Q: What does r²SCAN give for ZnLiPtPd (I4/mmm) (using the PdPtAuZn cell parameters)?
A: The theoretical band gap is 0.00 eV.